DFT results

Crystal & Symmetry & Case & Theory & Remark & Surface energy [J/m²] \\
\hline
Cu2SnS3 (010) surface & Cc & 11.4 Å thin film & PBEsol & - & 0.50 \\
TiTaSi4 (110) surface & F222 & 6.2 Å thin film & PET-MAD-S 1.6 (machine-learned potential) & - & 2.66 \\
In2AlP2Sb & Imm2 & (010) surface, 6.3 Å film & PBEsol & - & 0.70 \\
ordered W0.5Mo0.5 (010) surface & Imma & 8.9 Å thin film & PBEsol & - & 3.37 \\
In2GaAs3 (11-20) surface & P3m1 & 8.4 Å thin film & MACE-MPA-0 (machine-learned potential) & - & 0.45 \\
CoCuAl2 (110) surface & Cmme & 8.5 Å thin film & PBE & - & 1.52 \\
ordered Ta0.25Nb0.75N (11-20) surface & P-6m2 & 7.4 Å thin film & SevenNet-0 (machine-learned potential) & - & 1.54 \\
In2AlP3 (10-10) surface & P-3m1 & 9.9 Å thin film & PBE & - & 0.49 \\
Nb2CN & P3m1 & (11-20) surface, 8.1 Å film & PBE & doubtful: it includes the strain energy of another functional's geometry & 1.46 \\
PbSnSSe & P3m1 & (11-20) surface, 8.2 Å film & PBE & doubtful: it includes the strain energy of another functional's geometry & 0.22 \\
TiWC (11-20) surface & P3m1 & 6.0 Å thin film & PBEsol & - & 3.65 \\
alpha-Sr2VO4 (001) surface & - & 18.8 Å thin film & r2SCAN+rVV10 & doubtful: it includes the strain energy of another functional's geometry & 0.89 \\